According to r²SCAN+U, cubic Mg6MnO8 (Fm-3m) has a formation energy of -2.9 eV per atom.